Simulation summary

vdW-DF3-opt2 gives tetragonal SnHgAs₂ (I4̄2d, no. 122) an E_form of 0.0 eV atom⁻¹.